{"compound": "freestanding HfO2 membrane with (001) faces and 6 cation layers, derived from the monoclinic P21/c polymorph", "system": "NH3 uptake: 1 per 26 Å² per face", "method": "PBEsol on r2SCAN+rVV10 geometries", "remark": "not checked against measurements", "surface energy (mean of both faces, relative to the crystal and free NH3 at 0 K) [J/m^2]": 0.76, "energy measured from the monoclinic (P21/c) bulk and a reservoir of free NH3 at 0 K [meV per cation]": 208.8, "mean NH3 uptake energy per molecule, relative to the adsorbate-free film (negative if downhill) [eV]": -1.543}
{"compound": "free-standing Hf0.5Zr0.5O2 slab (parent phase: tetragonal P42/nmc, orientation: (110), cation layers: 6)", "system": "indexed on a 3.6 × 3.6 × 5.2 Å cell, Hf and Zr in alternate planes, at +3% biaxial strain, bare, held to its symmetry", "method": "r2SCAN+rVV10", "remark": "not checked against measurements; keeps its phase only while its symmetry is held", "surface energy (mean of both faces, relative to the equally strained crystal) [J/m^2]": 2.36, "E − E_bulk(monoclinic P21/c, unstrained) [meV per cation]": 852.1, "energy relative to the most stable structure found for this film [meV per cation]": 260, "absolute vacuum-level difference between the two surfaces [eV]": 0.00}
{"compound": "free-standing ZrO2 slab (parent phase: tetragonal P42/nmc, orientation: (001), cation layers: 6)", "system": "indexing cell 3.6 × 3.6 × 5.2 Å, biaxial strain: +1.5%, adsorbates: none", "method": "HSE06 on r2SCAN+rVV10 geometries", "remark": "not checked against measurements; it may have no barrier to the lower form; only metastable", "surface energy (mean of both faces, relative to the equally strained crystal) [J/m^2]": 1.18, "E − E_bulk(monoclinic P21/c, unstrained) [meV per cation]": 457.0, "absolute vacuum-level difference between the two surfaces [eV]": 0.00}